rev-vdW-DF2 gives the band of the scissor of SbH2 bonded to Si (one mode per cell) at the reacting site after the step SbH3(g) → SbH2* + H* (at two bonded surface atoms (bare Si and bare Si)) on otherwise H-covered Si(110) (1.3 nm² cell) (remark: the product may have lower forms) a harmonic vibrational wavenumber ν̃ of 779 cm⁻¹.